- wurtzite magnesium selenide [No. 186]: PBEsol polycrystalline shear modulus in the Voigt-Reuss-Hill approximation 14.49 GPa, isotropic Young's modulus in the Voigt–Reuss–Hill (VRH) scheme 39.49 GPa, energy relative to zinc blende -5.77 meV atom⁻¹, Poisson's ratio (Voigt–Reuss–Hill average) 0.363, longitudinal sound velocity vl (polycrystalline) 4.531 km s⁻¹
- Rb4K4Se3S [Pm]: MACE-MPA-0 (machine-learned potential) polycrystalline shear modulus in the Voigt-Reuss-Hill approximation 8.70 GPa, isotropic Young's modulus in the Voigt–Reuss–Hill (VRH) scheme 22.23 GPa, max. Γ phonon freq. (computed cell) 170.2 cm⁻¹, RbKS–RbKSe mixing energy (Pnma endmembers as reference) 3.038 meV atom⁻¹, Poisson's ratio (Voigt–Reuss–Hill average) 0.278, longitudinal sound velocity vl (polycrystalline) 3.092 km s⁻¹
- Al2In2Sb3As [No. 160]: PBEsol polycrystalline shear modulus in the Voigt-Reuss-Hill approximation 24.79 GPa, isotropic Young's modulus in the Voigt–Reuss–Hill (VRH) scheme 63.97 GPa, second-order elastic constant C11 88.06 GPa, second-order elastic constant C12 35.44 GPa, second-order elastic constant C13 28.68 GPa, second-order elastic constant C33 95.04 GPa
- Mg6SO3Se2 [No. 1]: SevenNet-l3i5 (machine-learned potential) polycrystalline shear modulus in the Voigt-Reuss-Hill approximation 23.74 GPa, isotropic Young's modulus in the Voigt–Reuss–Hill (VRH) scheme 63.24 GPa, max. Γ phonon freq. (computed cell) 501.2 cm⁻¹, Mg3S2Se–Mg3O2Se mixing energy (Cc endmembers as reference) 40.22 meV atom⁻¹, Poisson's ratio (Voigt–Reuss–Hill average) 0.332, longitudinal sound velocity vl (polycrystalline) 5.631 km s⁻¹